crystal	space group	functional	result	experiment
orthorhombic TlSrI3	Pnma, No. 62	r2SCAN+rVV10	density 5.25 g/cm³; energy above competing phases 22 meV/atom; cohesive energy 3.18 eV/atom	-
orthorhombic Cs2RuH6Te	Imm2, No. 44	r2SCAN	formation energy -0.30 eV/atom	-
hexagonal BaSrIn2Sn2	P63/mmc, No. 194	r2SCAN	bulk modulus 35 GPa	-
monoclinic CuTe2Br	P21/c, No. 14	HSE06	computed band gap 1.29 eV	optical gap = 1.2 eV (single crystal, 298 K, spectral reflectance)
tetragonal NaAlS2	I-42d, No. 122	r2SCAN+rVV10	computed least direct gap 4.31 eV	-
Sc3SiC4	Immm	r2SCAN	bulk modulus 189 GPa	-
monoclinic EuSiO2(OH)2	C2, No. 5	r2SCAN	formation energy -2.33 eV/atom	-
TiFe5Si2	I41/amd	PBE	net magnetic moment 0.50 μB/atom	-
orthorhombic MoNCl	Pmmn, No. 59	r2SCAN+D4	volume 16.6 Å³/atom	-
triclinic InReO4F2	P-1, No. 2	r2SCAN+rVV10	volume 14.4 Å³/atom	-
rhombohedral NiMn2FeO6	R3, No. 146	r2SCAN	largest atomic moment 3.81 μB; magnetisation 0.00 T; lead of parallel spins over the best other order -160 meV per magnetic atom	-
monoclinic IrGe3P3	Cm, No. 8	r2SCAN	density 6.67 g/cm³; energy above competing phases 70 meV/atom; cohesive energy 4.49 eV/atom	-
tetragonal EuTaO4	I41/amd, No. 141	r2SCAN	formation energy -3.11 eV/atom	-
Rb3VBr3Cl2	P63/mcm	r2SCAN+U	density 3.69 g/cm³; energy above competing phases 94 meV/atom	-
monoclinic Mg2BN2Br	C2/m, No. 12	r2SCAN	volume 17.4 Å³/atom	-
rhombohedral Ba2Mg(BO3)2	R-3m, No. 166	r2SCAN+rVV10	net magnetic moment 0.00 μB/atom	-